Computed values

## trigonal ordered InTe₀.₅S₀.₅ (P3m1, No. 156)
an optimally tuned hybrid (PBE-based, with a spin-orbit correction) results
calculated Eg^dir − Eg (optimally tuned hybrid): 0.88 eV

## tetragonal Al2 Ge1 N4 Zn1 (I4̄2m, No. 121)
an optimally tuned hybrid (PBE-based, with a spin-orbit correction) results
calculated Eg^dir − Eg (optimally tuned hybrid): 0.00 eV